First-principles data

## V2O5 (#129)
r²SCAN+U+rVV10 results
layer exfoliation energy: 23.0 meV/Å²